Crystal  Space group  Case  Theory  Ordering energy from a machine-learned potential [meV per atom]
KNaV2N4  Pmma  pair: K Na  a learned potential, in random cells that it relaxed and DFT didn't  -7
Li$_{2}$Mg(CO$_{3}$)$_{2}$  P$\bar{1}$  pair: Li Mg  a learned potential, in random cells that it relaxed and DFT didn't  62
chromium iron cobalt boride CrFe$_{2}$Co$_{2}$B$_{5}$  P2$_{1}$/m  pair: Co Fe  a learned potential, in random cells that it relaxed and DFT didn't  11
Na$_{3}$Li(SO$_{4}$)$_{2}$  P$\bar{4}$  pair: Li Na  a learned potential, in random cells that it relaxed and DFT didn't  -8
Sc$_{2}$Ti$_{2}$B$_{5}$C  Cmcm  pair: Sc Ti  a learned potential, in random cells that it relaxed and DFT didn't  10